Formula & Symmetry & Functional & Formation energy [eV/atom] \\
\hline
CuAlOSe & P4/nmm & r²SCAN+rVV10 & -1.3 \\